Crystal & Symmetry & Functional & Calculated band gap [eV] \\
\hline
ScSbO4 & Cmmm, No. 65 & DD-r2SCANH with spin-orbit coupling & 4.54 \\